Ca4Pd3Ga in Pmm2 by DFT (r2SCAN) => V/N 24.3 Å^3/atom
Cu4Zn5Al in C2/m by DFT (r2SCAN) => CIE 1976 lightness 88, colour parameter a* 1, yellowness (b*) 8, C* (CIELAB color) 8
U2I6Br in P1 by r²SCAN+U shifted to the HSE06 gap => refractive index at 589 nm at 8° to the c axis 1.97, refractive index for 589 nm light polarised at an angle of 22° to the a-axis 2.03, refractive index at 589 nm nearly normal to the ac plane 2.06
SmCuPb in P63/mmc by DFT (r2SCAN) => DOS at E_F 0.27 per eV per atom
ScNb2 in I4/mmm by DFT (r2SCAN) => shortest Nb–Nb distance 2.73 Å, d_NN(Sc–Nb) 3.10 Å
YCuSnSe3 in P21/m by DFT (r2SCAN) => G 19.5 GPa, modulus of elasticity 50.0 GPa, Poisson's coefficient ν 0.28, density 5.71 g/cm3, incompressibility K 37.5 GPa, A^U 1.4
La3BiCu2O8 in P4mm by DFT (r2SCAN) => absolute local spin moment on Cu including SOC 0.46 μ_B
C3H11IN2 in P21/c by r²SCAN+rVV10 shifted to the HSE06 gap => n(0) 1.69, high-frequency dielectric constant 2.86, refractive index n (λ = 589 nm) 1.72, static electronic birefringence 0.026, birefringence value (Δn) at λ = 589 nm 0.029, Abbe number V_d 37
Fe2Pd5Pt5 in C2/m by DFT (r2SCAN) => formation energy per atom -0.19 eV per atom
Co2NiIr in I-4m2 by DFT (r2SCAN) => average Bader volume of Co 10.1 Å3, average Bader volume of Ni 10.4 Å3, average Bader volume of Ir 16.7 Å3
YFe3Ge2 in C2/m by DFT (r2SCAN) => V/N 15.9 Å^3/atom
AgNi2VSe4 in P-42m by hybrid DFT (HSE06) => computed E_g (direct) 1.48 eV
Cs2H6TeO6Cl2 in P21/c by DFT (r2SCAN) => V_zz at the Cs nucleus 4.18 ×10²¹ V/m², η of the EFG at Cs 0.69, Cs NQCC (absolute value) 0.347 MHz, highest Cs NQR frequency 0.071 MHz, V_zz at the Te nucleus -5.09 ×10²¹ V/m², η of the EFG at Te 0.53
VOI2 in Immm by r²SCAN+U+rVV10 => DOS at E_F 0.089 per eV per atom
Sc2IrPd3Ge4 in P-4m2 by DFT (r2SCAN) => Ge 4s orbital occupancy per atom 1.4, normalized first moment of the occupied Ge 4s projected density of states about E_F -9.18 eV, Ge 4p orbital occupancy per atom 2.9, normalized first moment of the occupied Ge 4p projected density of states about E_F -3.84 eV
AuO in C2/m by r²SCAN+rVV10 shifted to the HSE06 gap => computed absorption onset energy minus bandgap 0.62 eV, lowest photon energy with direct absorption coefficient α_dir ≥ 10 μm⁻¹ 1.36 eV, ideal solar conversion efficiency of a 0.5 micron thick PV cell without phonon-assisted absorption 14.0 %